Calculated properties

RPBE on r²SCAN+rVV10 geometries gives one Au atom on suspended single-layer 1H-WSe<sub>2</sub> containing one W vacancy (remark: not checked against measurements; leaving the opening costs more) an energy barrier for passing through the monolayer from its lowest-energy site of 0.04 eV.
r²SCAN+rVV10 predicts that single Ru atom on suspended single-layer InSe with one V_Se in the top face (remark: not checked against measurements; assumes that the spin changes freely; leaving the opening costs more) has an energy barrier for passing through the monolayer from its lowest-energy site of 4.17 eV.